When grain-boundary diffusion of Cu along the Σ11 (113)[1$\bar{1}$0] symmetric tilt boundary of fcc Rh is calculated with GGA-PBEsol (remark: the same calculation in r2SCAN missed its lab check), the E$_m$ of the Cu–vacancy complex on Rh sites, ∥ [1$\bar{1}$0] is 0.96 eV, the E$_m$ of the Cu–vacancy complex on Rh sites, ∥ [33$\bar{2}$] is 1.65 eV, the migration energy of the Cu interstitial or interstitialcy along [1$\bar{1}$0] is 1.92 eV and the migration energy of the Cu interstitial or interstitialcy along [33$\bar{2}$] is 1.92 eV.